Simulation summary

Compound; Space group; Functional; Total magnetic moment per atom [μB/atom]
TlCeSiS4; P-1; r²SCAN+rVV10; 0.00
Mn3Rh2Pt; P-3m1; r2SCAN meta-GGA; 0.00
cubic Cs2TlCeF6; No. 225; r²SCAN+U; 0.10
triclinic K2VTe3; No. 2; r²SCAN+rVV10; 0.00
rhombohedral V3WTe7Se; No. 160; r²SCAN+rVV10; 0.08
triclinic C26H30Cu2N4O10; No. 2; r²SCAN+rVV10; 0.00
C14 TiZn2; -; r2SCAN meta-GGA; 0.46
triclinic Sc13Sn2; No. 2; r2SCAN meta-GGA; 0.00
orthorhombic Sr2MnInSe5; No. 36; r²SCAN+rVV10; 0.44
rhombohedral Tl3Np3PuSe8; No. 166; r²SCAN+rVV10; 1.07
tetragonal MnAgAu4; No. 123; r2SCAN meta-GGA; 0.00
monoclinic Gd2Si4CN6; No. 14; r2SCAN meta-GGA; 0.00
monoclinic Rb3Mn2Cl9; No. 15; r²SCAN+U+rVV10; 0.00
orthorhombic PbOsO4; No. 63; r2SCAN meta-GGA; 0.00
tetragonal Fe2MnGa; No. 123; r2SCAN meta-GGA; 2.04
trigonal CeGdPd2P2; No. 164; r2SCAN meta-GGA; 1.35